Simulation summary

We ran PBEsol+U on BaCa2ZnO4 (Cmmm) (remark: doubtful: the cell and its end members may not have kept one structure) and found that its Ca₃ZnO₄–Ba₃ZnO₄ mixing energy (Cmmm endmembers as reference) is 34.48 meV per atom.